First-principles data

## a single Bi adatom at a B step (with a triangular microfacet) of Hf(0001)
PBEsol results
minimum Hf distance at the step's foot: 3.06 Å
absolute Hirshfeld spin moment at the foot of the step: 0.00 μ_B